Computed values

crystal  symmetry  case  theory  calculated energy gap between occupied and unoccupied states [eV]
Cd2SPo  I-42d  Bi substituting for Po, 1 in 8  r²SCAN  0.000